Computed values

compound; symmetry; case; method; result
Zr₃AlC₂N₂; P3m1; in the unit cell of Nb₃AlC₂N₂; HSE06 hybrid DFT; average DOS within approximately ±0.2 eV of the Fermi level 0.403 states/eV per atom
ZrC₂; P6/mmm; -; N12-SX; calculated energy gap 0.00 eV